Calculated properties

ScRuNiZn (#216), Nb$_{Sc}$, substituted fraction x = 1/8 by DFT-r2SCAN => N(E) within ~0.4 eV of E$_{F}$ 0.555 states/eV per atom
Ta$_{2}$Co$_{2}$Al (#127), (100)-oriented surface, film thickness 13.6 Å by AM05 (remark: doubtful: it includes the strain energy of another functional's geometry) => surface energy per unit area 3.07 J/m2
Ba$_{2}$Au$_{4}$Ga$_{3}$Sb (#115), Sn$_{Sb}$, substituted fraction x = 1/4 by DFT (LDA) => N(E) within ~0.4 eV of E$_{F}$ 0.488 states/eV per atom
YTaN$_{2}$ (#194), (11$\bar{2}$0)-oriented surface, film thickness 7.9 Å by r2SCAN+SOC => electron work function 3.23 eV
Mg$_{8}$Pd$_{2}$Sn$_{3}$ (#65), (100)-oriented surface, film thickness 8.7 Å by DFT-HSE06 (remark: doubtful: it includes the strain energy of another functional's geometry) => surface energy per unit area 0.52 J/m2
ZnAl$_{2}$Se$_{4}$ (#141), Sn$_{Al}$, substituted fraction x = 1/8 by DFT-r2SCAN => a-axis lattice constant 7.556 Å, c lattice constant 10.69 Å, average of the 6 shortest interatomic distances from the doping site 2.764 Å, volumetric strain based on volume per atom 2.718 %
Co$_{2}$Rh$_{3}$NiAl$_{6}$ (#71) by HISS => N(E) within ~0.4 eV of E$_{F}$ 0.283 states/eV per atom
Zr2WSi2 (P4/mbm), (100) surface, 6.7 Å film by DFT-PBEsol => calculated band-gap energy 0.00 eV
Mg$_{6}$S$_{5}$Se (#21) by DFT-r2SCAN => conduction-band effective mass 0.28 m0
Sc$_{4}$Rh$_{3}$Cu (#123), (110)-oriented surface, film thickness 6.7 Å by DFT-HSE06 => calculated band-gap energy 0.00 eV
Fr2MgF4 (I4/mmm), (100) surface, 8.4 Å film by DFT-r2SCAN => calculated minimum direct band gap 5.582 eV
MnFe$_{6}$Pt$_{2}$Ni (#99) by DFT-r2SCAN (remark: doubtful: it includes the strain energy of another functional's geometry) => E$_{f}$ -0.05 eV per atom
Fe$_{11}$AgGe$_{4}$ (#215) by DFT-PBEsol => N(E) within ~0.4 eV of E$_{F}$ 0.831 states/eV per atom, spin polarization P close to the Fermi level -6.49 %, largest single-site spin moment (m$_{max}$) 2.547 μB
SnGeB4O6F4 (Cm) by rev-vdW-DF2 => ΔE$_{mix}$ vs. P31m SnB$_{2}$O$_{3}$F$_{2}$ and P31m GeB$_{2}$O$_{3}$F$_{2}$ 1.233 meV per atom, m$_{h}$* (harmonic average over directions) 1.910 m0
Be4SeO7 (R3) by DFT-PBEsol => volume 8.3 Å³ per atom
Ba$_{2}$InPbP (#11), (010)-oriented surface, film thickness 9.5 Å by HSEsol => calculated minimum direct band gap 0.292 eV
LuAg$_{4}$ (#87) by DFT-r2SCAN => N(E) within ~0.2 eV of E$_{F}$ 0.307 states/eV per atom
L12 TiPd$_{3}$, Co$_{Ti}$, substituted fraction x = 1/8 by DFT-PBEsol => N(E) within ~0.4 eV of E$_{F}$ 0.467 states/eV per atom, spin polarization P close to the Fermi level -32.93 %, total spin magnetic moment of the cell 2.968 μB, largest single-site spin moment (m$_{max}$) 2.218 μB
Pt5In (C2/m), (100) surface, 9.2 Å film by HSEsol (remark: doubtful: it includes the strain energy of another functional's geometry) => surface energy per unit area 1.71 J/m2
Hf$_{5}$NbN$_{6}$ (#155), Hf$_{Nb}^{0}$, 48-atom cell, chemical potentials of the pure elements by MS-B86bl (remark: doubtful: it includes the strain energy of another functional's geometry) => defect formation energy -1.22 eV
Ru$_{2}$Co (#164), Fe$_{Ru}$, substituted fraction x = 1/18 by r2SCAN+rVV10 (remark: doubtful: it includes the strain energy of another functional's geometry) => ΔE$_{sub}$ -0.13 eV
CaIn$_{2}$Ge$_{2}$ (#164), (11$\bar{2}$0)-oriented surface, film thickness 4.4 Å by DFT-HSE06 => CBM depth below vacuum 3.77 eV
ordered Ga$_{0.6}$Al$_{0.4}$P$_{0.8}$Sb$_{0.2}$ (#44), P$_{Ga}^{0}$ (site 1 of 3), 50-atom cell, chemical potentials of the pure elements by DFT (LDA) (remark: doubtful: it includes the strain energy of another functional's geometry) => defect formation energy 2.48 eV
Sc$_{2}$Pd$_{2}$Ga (#71), (100)-oriented surface, film thickness 8.5 Å by HISS => N(E) within ~0.2 eV of E$_{F}$ 0.488 states/eV per atom
K$_{2}$AgAuZrTe$_{4}$ (#21) by DFT-HSE06 => K$_{0}$ 20 GPa
UPdGa (#189), (10$\bar{1}$0)-oriented surface, film thickness 5.9 Å by DFT-PBEsol => avg. NN distance r$_{NN}$ 2.677 Å, separation of the film's two opposite outermost atomic planes 4.445 Å, shortest nearest-neighbor distance 2.569 Å
V2WMoSi8 (P2/m), Sn substituting for Si (next to 1 Mo, 5 Si, 2 V and 2 W), 1 in 16 by DFT-HSE06 (remark: doubtful: it includes the strain energy of another functional's geometry) => ΔE$_{sub}$ 2.15 eV
MgScCu$_{2}$Ga$_{2}$ (#164), Ag$_{Cu}$, substituted fraction x = 1/12 by r2SCAN+rVV10+SOC => N(E) within ~0.4 eV of E$_{F}$ 0.399 states/eV per atom
LaY$_{4}$Al$_{2}$, (11$\bar{2}$0)-oriented slab, ca. 8 Å thick, in the ordered crystal's own setting by DFT-HSE06 => electron work function 3.42 eV
InGa$_{6}$As$_{7}$ (#119), V$_{As}^{0}$ (site 2 of 4), 28-atom cell, chemical potentials of the pure elements by DFT-PBEsol => defect formation energy 2.88 eV
RhPt$_{5}$Zn$_{6}$ (#10), V$_{Pt}^{0}$ (next to 4 Pt and 8 Zn), periodic cell with 24 atoms by DFT (LDA) => N(E) within ~0.4 eV of E$_{F}$ 0.281 states/eV per atom
MnPd4Al5 (P4/mmm) by DFT-r2SCAN => volume 14.2 Å³ per atom